DFT results

With DFT-r2SCAN, we obtain for MgSe in I-4 (no spin) an atomic volume of 28.8 A^3/atom.
With r2SCAN+rVV10, we obtain for tetragonal SnBiYO6 in P42nm, No. 102 an atomic volume of 13.5 A^3/atom.
Calculations on Fe3Al in Pm-3n with DFT-r2SCAN yield an atomic volume of 12.3 A^3/atom.
With r2SCAN+U, we obtain for orthorhombic Ce2Cl4F in Ama2, No. 40 an atomic volume of 27.6 A^3/atom.
Calculations on rhombohedral In5Pd2Mg3 in R-3m, No. 166 (spin-paired calculation) with DFT-r2SCAN yield an atomic volume of 24.3 A^3/atom.
With DFT-r2SCAN, we obtain for Ca8Co3MnGa4As4O12 in P-42m an atomic volume of 13.8 A^3/atom.
Calculations on In9B in Pmmn with DFT-r2SCAN yield an atomic volume of 24.5 A^3/atom.
Calculations on triclinic ZrN2O5 in P-1, No. 2 with r2SCAN+rVV10 yield an atomic volume of 12.7 A^3/atom.